DFT results

compound & symmetry & system & method & remark & result \\
\hline
oxidative addition Ru(CO)₄(g) + Si₂H₆(g) → Ru(SiH₃)₂(CO)₄(g) & - & - & ωB97X-D3(BJ) & - & silicon–silicon distance for the ruptured bond in the reaction product 3.15 Å; MBO of the cleaved Si–Si bond in the product 0.07; r(Ru–Si) for the bond formed in the product 2.45 Å; Mayer's bond order for the new ruthenium-silicon bond in the reaction product 0.79; partial charge on the product's ruthenium atom (Hirshfeld scheme) 0.16 e \\
diffusion of the Al vacancy along the Σ7 (321)[-111] symmetric tilt grain boundary in CsCl-type NiAl & - & - & r²SCAN & not checked against measurements & segregation energy referenced to the identical defect in bulk NiAl (negative values favor segregation) -0.51 eV \\
InGaZnO₄ (amorphous) & - & O atom (bonded to 2 In and 1 Ga at 1.85 to 2.19 Å) (the higher in coupling of 2 such), no defects, quench #1 & LAK on r²SCAN geometries & such values missed their lab check; a learned potential made the glass & C_Q(¹⁷O) 4.72 MHz \\
gaseous HfI2⁻ & - & doublet, anion of: hafnium diiodide & ωB97X-D3(BJ) & - & Hirshfeld charge of the hafnium atom -0.27 e; per-atom I Hirshfeld charge -0.37 e; Hirshfeld Nα − Nβ for the Hf atom 0.98; Hirshfeld spin on each I 0.01 \\
HfO₂-on-SiO₂ dielectric stack on the (001) surface of silicon & - & O atom (bonded to 2 Si at 1.63 to 1.64 Å with an angle of 158°; 2.6 Å from the defect's centre; 0.1 Å into the Si from the Si/SiO2 interface at the channel's upper face) at interstitial H (charge 0; spin moment 1 μB; 0.2 Å into the Si from the Si/SiO2 interface at the channel's upper face) in a stack & r²SCAN ΔSCF on HSE06 geometries & atoms' shifts narrowly missed their lab check; one small model of the interface; the mean of any spin-split line & O 1s core-level shift (CLS) referenced to the same atom in the defect-free cell 0.13 eV \\
In₂O₃ (amorphous) & - & O atom (bonded to 4 In; 3.46 Å from the defect) at interstitial H (charge +1; as a hydroxyl; nearest metals In at 2.5 Å, In at 2.5 Å, In at 2.7 Å, In at 2.8 Å and In at 2.9 Å) & HSE06 on r²SCAN geometries & such values missed their lab check; a learned potential made the glass & C_Q(¹⁷O) -3.48 MHz \\
amorphous indium-zinc oxide (1:1 In:Zn) & - & O atom (bonded to 1 In and 3 Zn at 1.93 to 2.22 Å), no defects, quench #3 & r²SCAN with semicore states & such values missed their lab check; a learned potential made the glass & C_Q(¹⁷O) -1.49 MHz \\
polar orthorhombic ZrO₂ (space group 29) with cation-site Sc at 6.25% and compensating O vacancies on 1.56% of the O sublattice & - & (111) film, -1% biaxial strain, one Zr₃₀Sc₂O₆₃ SQS & r²SCAN+rVV10 & - & theoretical density 5.937 g/cc; effective polar-mode frequency 312 1/cm \\
otherwise hydrogen-covered silicon (110) surface & - & reaction GeH3* → GeH* + H2(g) (elimination from an adsorbed fragment; the group's H leaves with one of its own H atoms) at two bonded surface atoms (Ge-GeH3 and Ge-H), in-plane supercell area 1.25 nm² & rev-vdW-DF2//r²SCAN+rVV10 & not checked against measurements; a higher saddle may lie on the way; the saddle covers only part of the step; the surface rearranged as it relaxed & activation energy 1.56 eV; reverse activation energy from the adsorbed products 0.37 eV \\
amorphous HfO2 with 6.7 OH per nm² & - & reaction O-H* + Ru(tmm)(CO)3 → O-Ru(CO)3(tmm·H)* (Ru(tmm)(CO)3 = tricarbonyl(trimethylenemethane)ruthenium) at a full inhibitor layer of (dimethylamino)trimethylsilane (bound by SiMe3(NMe2) + H* → SiC3H9* + C2H7N; 2.5 per nm²), less one molecule per cell,, 1.19 nm² cell, gas at 10 Pa & transition-state theory on optB88-vdW//r²SCAN+rVV10 & not checked against measurements; one patch of a glass that a learned potential made; with estimated vibrations & log10 of the forward rate constant from the adsorbed state (s⁻¹) at 250 °C -5.6 \\
amorphous SiO₂ with 4.1 OH/nm² & - & reaction O-H* + Ru(acac)2(CO)2 → O-Ru(acac)(CO)2* + Hacac (Ru(acac)2(CO)2 = bis(acetylacetonato)dicarbonylruthenium) at a full inhibitor layer of acetic acid (bound by AcOH + OH* → C2H3O2* + H2O; 3.4 per nm²), in-plane cell area 1.45 nm² & optB88-vdW//r²SCAN+rVV10 & not checked against measurements; crowded by its periodic images; from a constrained structure, not a true saddle; one patch of a glass that a learned potential made; other bonds change too; the slab has a lower form & ETS − EIS, with the adsorbed state as initial state (IS) 2.28 eV \\
gas-phase abstraction Ru(cymene)(tmm) + H → Ru(cyclo[C(CH(CH3)2)CHCHC(CH2)CHCH])(tmm) + H2 & - & cymene: p-cymene, tmm: trimethylenemethane & transition-state theory with Eckart tunneling on ωB97M-V//ωB97X-D3(BJ) & not checked against measurements & log10 rate constant (cm3 molecule-1 s-1, 100 °C, high-P limit) -14.8; log10 rate constant (cm3 molecule-1 s-1, 200 °C, high-P limit) -14.1; log10 rate constant (cm3 molecule-1 s-1, 300 °C, high-P limit) -13.6; log10 rate constant (cm3 molecule-1 s-1, 400 °C, high-P limit) -13.2 \\
isolated Ag adatom at the A step of stepped Co(0001) (square microfacet) & - & - & r²SCAN+rVV10 & this method missed its lab check on metal adatoms & E_ads(step foot) relative to the gas-phase atom (negative = exothermic) -3.226 eV \\
silicon (100)-(2×1) with a single hydrogen on each dimer atom & - & etch step (*Si)2(*SiH)SiH + F2(g) → (*Si)2(*SiH)SiF + HF(g) (F2 replacing H), 1.18 nm² slab cell & r²SCAN+rVV10 & - & zero-point contribution to the reaction energy with reactants and products both at infinite separation 0.05 eV \\
AlCl2I adsorbed on Al/Sc-terminated Al3Sc(111) & - & - & optB88-vdW//rev-vdW-DF2 & the same calculation in rev-vdW-DF2 missed its lab check on binding energies; some starts fell apart, so it may be short-lived & free energy of adsorption with harmonic vibrational contributions at 200 °C and 10 Pa -0.92 eV; free energy of adsorption with harmonic vibrational contributions at 300 °C and 10 Pa -0.66 eV; free energy of adsorption with harmonic vibrational contributions at 400 °C and 10 Pa -0.41 eV \\
amorphous In-Ga-Zn oxide (In:Ga:Zn = 2:1:1) & - & O atom (bonded to 2 In and 2 Zn; 2.78 Å from the defect) at an O vacancy (charge +2; the missing O was bonded to 3 In; nearest metals In at 2.2 Å, In at 2.5 Å, Ga at 2.7 Å, Zn at 2.7 Å and Zn at 2.8 Å) & r²SCAN & such values missed their lab check; a learned potential made the glass; includes a lasting rearrangement of the glass & C_Q(¹⁷O) -2.88 MHz; EFG asymmetry parameter η 0.52 \\
Bi-doped Σ7 (321)[-111] symmetric tilt grain boundary in fcc Al & - & solute at the Al site with the most free volume, 1 atom per 1.19 nm² & r²SCAN & this method missed its lab check & solute segregation energy, referenced to a substitutional site in bulk Al (negative values favour segregation) -1.29 eV \\
dissociation step *CHCHC → *CHC + *CH on the (111) facet of Rh & - & - & r²SCAN+rVV10//rev-vdW-DF2 & not checked against measurements; the slab's lower magnetic state isn't used & ΔE of reaction with adsorbates at infinite separation -0.16 eV \\
Ru₂Al₃ & I4/mmm, tetragonal & - & RPBE + Boltzmann transport & the same calculation in r2SCAN missed its lab check & phonon-limited electrical resistivity along a at 295 K 7.19 uOhm cm; c-axis phonon-limited resistivity at 295 K 24.9 uOhm cm; direction-averaged phonon-limited resistivity at 295 K 9.42 uOhm cm \\
Ti at the interface of a Σ7 (0001) twist bicrystal of hcp Ru & - & solute in place of Ru, solute density per area 0.75 nm⁻² & PBEsol + Landauer transport & the same calculation in r2SCAN missed its lab check on pure metals' clean boundaries; may not be converged & impurity-induced excess boundary resistance (resistance × area) 0.016 fΩ m²; RA 0.642 fΩ m²; mean electron reflection probability 51.8 %; Landauer–Büttiker conductance per unit area 0.8077 ×10¹⁵ S/m² \\
gas-phase EI fragmentation SiCl₂ + e⁻ → [SiCl]⁺ + Cl + 2e⁻ & - & - & PBE0-D3(BJ)//ωB97X-D3(BJ) & not checked against measurements & thermodynamic threshold energy at 0 K 11.85 eV \\
monolayer WSe₂ with an adsorbed Pt_6 cluster & - & most stable structure located, not reacted with the substrate & GGA-PBEsol & the same calculation in r2SCAN+rVV10 missed its lab check; the program warned about an electronic state & −E_form per atom of the adsorbed cluster, relative to isolated adatoms (positive = stable) 1.13 eV; energy cost of splitting off one atom as an isolated adatom 1.78 eV; energy per atom relative to the bulk metal 2.11 eV; energy released per atom on forming the adsorbed cluster from free gas-phase atoms (positive if exothermic) 4.30 eV; energy to split into supported clusters of 4 and 2 atoms 2.81 eV; energy to split into supported clusters of 3 and 3 atoms 3.22 eV \\
beta-Si₃N₄ & - & N monovacancy, most stable geometry for each charge state & HSE06 & the supercell may bias an open shell's anisotropy; it may have changed its form; not checked against measurements & strain-induced shift in formation energy for the lowest-energy defect orientation, uniaxial stress along [100], +1% strain, q = 0 -90 meV \\
HfZrO₄ & Pc, monoclinic & N diffusing interstitially, an ordered alloy, path: the lowest for long-range travel along one line, charge +3 & r²SCAN & a rival form or path lies close; not checked against measurements & migration volume (positive if pressure raises the barrier) 0.2 Å3; strain derivative of the migration barrier for biaxial strain in the (001) plane (tensile positive) 34 meV/%; strain sensitivity of the diffusion (migration) barrier, ∂Em/∂ε, uniaxial stress along [100], tension positive -74 meV/% \\
gaseous MoO2Cl2(C2H4) & - & - & PBE0-D3(BJ) & - & total dipole moment 1.63 D; HOMO level -8.25 eV; theoretical ε_LUMO − ε_HOMO 4.69 eV; zero-point vibrational energy (ZPVE) 162.2 kJ/mol; entropy at 298 K and standard pressure 442 J/(mol K); harmonic wavenumber of the most intense infrared absorption 1032 1/cm \\
gas-phase electron-impact dissociative ionization IrO₂H + e⁻ → O⁺ + Ir(O)H + 2e⁻ & - & - & PBE0-D3(BJ)//ωB97X-D3(BJ) & not checked against measurements & thermodynamic threshold energy at 0 K 19.52 eV \\
amorphous 2:1:2 indium-gallium-zinc oxide & - & O atom (bonded to 2 In, 1 Ga and 1 Zn; 2.38 Å from the defect) at an O vacancy holding one H (charge +1; as H on metal; the missing O was bonded to 1 In, 1 Ga and 1 Zn; nearest metals Ga at 1.6 Å, Zn at 2.0 Å, In at 2.4 Å, Zn at 3.5 Å and Zn at 3.7 Å) & r²SCAN & not checked against measurements; a learned potential made the glass; without the cell's charged background, about 0.2 eV higher per unit of positive charge; with the core hole its sign may differ & initial-state contribution to the O 1s binding energy shift from the average over O atoms in the defect-free film 0.65 eV; O 1s binding energy shift in the initial-state approximation, relative to the same atom without the defect 0.51 eV \\
YAuSi & P6₃/mmc, hexagonal & r2SCAN-relaxed structure & r²SCAN + Boltzmann transport with a constant mean free path & not checked against measurements & relative resistivity change in a transverse magnetic field (orbital effect, averaged over three axes, B times mean free path of 100 T nm) 1.1 %; relative resistivity change in a transverse magnetic field (orbital effect, averaged over three axes, B times mean free path of 1000 T nm) 40 %; longitudinal orbital MR ratio [ρ(B) − ρ(0)]/ρ(0) at Bℓ = 100 T nm, three-axis mean 0.34 %; longitudinal orbital MR ratio [ρ(B) − ρ(0)]/ρ(0) at Bℓ = 1000 T nm, three-axis mean 8.1 % \\
ZnF₂ (110) surface & - & reaction Zn* + 2 F* + H2(g) → Zn vacancy + ZnHF(g) + HF(g) at a top Zn atom (originally bonded to 5 F), 1.65 nm² slab cell & r²SCAN+rVV10 & this method missed its lab check on which materials etch & energy of the overall reaction per atom removed 4.28 eV \\
4H-SiC & P63mc & Pd on Si's site, on the hexagonal site of Si, net spin 0 μB at charge +2 and 1 μB at charge +1 & DD-r²SCAN & - & (2+/+) level relative to the valence band maximum 0.46 eV; (2+/+) level's depth below the conduction band minimum 3.04 eV \\
the gas-phase ion-pair formation e⁻ + GeH2I2 → GeHI2⁺ + H⁻ + e⁻ & - & - & B2GP-PLYP-D3(BJ)//ωB97X-D3(BJ) & not checked against measurements & thermodynamic threshold energy at 0 K 10.15 eV \\
solid W(C4H6F3O)4O (C4H6F3O has SMILES CC(C)([O-])C(F)(F)F) & - & molecular solid, space group: C2/c, formula units per primitive cell: 2 & rev-vdW-DF2 & - & density ρ 2.043 g/cc; lattice parameter (unique axis) 5.944 Å \\